With r²SCAN, we obtain for Cr4Mg2CAs [P-3m1] (remark: doubtful) a shear modulus (Hill average) of 28.04 GPa, a Young's modulus (Hill average) of 75.20 GPa, an elastic constant C11 of 124.0 GPa, an elastic constant C12 of 75.10 GPa, an elastic constant C13 of 37.85 GPa and an elastic constant C33 of 158.6 GPa.
Calculations on GdSbO₄ [P2/c] with PET-OMat-S (machine-learned potential) yield a shear modulus (Hill average) of 64.03 GPa, a Young's modulus (Hill average) of 161.3 GPa, a Poisson's ratio (Hill average) of 0.259, a longitudinal speed of sound in a polycrystal of 5.266 km/s, a transverse speed of sound in a polycrystal of 3.002 km/s and an elastic Debye temperature of 418.6 K.